Formula & Symmetry & System & Functional & Remark & Result \\
\hline
monoclinic Ru$_{2}$CoNiSi$_{8}$ (ruthenium cobalt nickel silicide) & C2/m & - & GGA-PBEsol & - & density of states within about 0.4 eV of the Fermi energy 0.222 states/eV per atom \\
orthorhombic ThSb$_{2}$ (thorium antimonide) & Cmme & neutral B$_{i}$ defect, 24-atom supercell at +1.5% (110) epitaxial strain & r2SCAN+rVV10 & - & density of states within about 0.4 eV of the Fermi energy 0.311 states/eV per atom \\
trigonal S$_2$Se$_2$VW & P3m1 & neutral Se-on-S antisite ($\mathrm{Se_{S}}$) (next to 3 V), 24 atoms per supercell & PBE+D3(BJ) & - & density of states within about 0.4 eV of the Fermi energy 0.292 states/eV per atom; spin polarisation near the Fermi level -17.75 %; total magnetic moment per cell 3.246 μB; largest atomic spin magnetic moment 0.675 μB \\
tetragonal Ta-W compound Ta$_{2}$W & P4/mmm & - & GGA-PBE & - & density of states within about 0.4 eV of the Fermi energy 0.917 states/eV per atom \\
HgSiN2 & R3m & Ga substituting for Si, 1 in 7 & SCAN & doubtful: the average over energy may be far from the value at the Fermi level itself, and can even change the other way & density of states within about 0.4 eV of the Fermi energy 0.184 states/eV per atom \\
orthorhombic Nb$_{3}$WSi$_{8}$ (niobium tungsten silicide) & Immm & - & RPBE & - & density of states within about 0.4 eV of the Fermi energy 0.284 states/eV per atom \\
ZrMoIr2Si2 & Pmc21 & - & r2SCAN+rVV10 & - & density of states within about 0.4 eV of the Fermi energy 0.426 states/eV per atom \\
cubic Bi$_{7}$Si (bismuth silicide) & Pm-3m & - & revPBE & - & density of states within about 0.4 eV of the Fermi energy 0.568 states/eV per atom \\